DFT results

Task: estimate the DFT (LDA) result for In5AlP5Sb [Pmm2, No. 25] (-1% [100] uniaxial strain).
Answer: computed smallest direct gap 0.219 eV

Q: What does DFT-PBEsol give for WPd6Au2 [C2/m]?
A: The mean distance from the W site to its 12 nearest neighbours is 2.753 Å.